RPA@PBEsol//r2SCAN+rVV10 gives AlMe2Cl adsorbed on α-cristobalite SiO2(101) with 4.9 single silanols per nm² (adsorbed as the whole molecule, 0.61 per square nanometre) (remark: not checked against measurements; counts from the monomer, though the vapour can be largely dimers) an adsorption energy (negative if bound) of -1.23 eV.